Simulation summary

formula & symmetry & case & theory & remark & result \\
\hline
Cd5 Se4 Te1 & P3m1, no. 156 & copper interstitial & a hydrogen-like model (on r2SCAN+rVV10's band mass) & a hydrogen-like estimate & donor level below the CBM 0.02 eV; depth ΔE of the deepest defect level from the closer of E$_{c}$ and E$_{v}$ 0.02 eV \\
MgHgZn2S4 & I-42m & interstitial H & r2SCAN, against HSE06's band edges & - & donor level below the CBM 0.45 eV; depth ΔE of the deepest defect level from the closer of E$_{c}$ and E$_{v}$ 0.45 eV; acceptor level above the VBM 2.23 eV; formation energy of interstitial H⁺ with the Fermi level at the valence band maximum -0.06 eV \\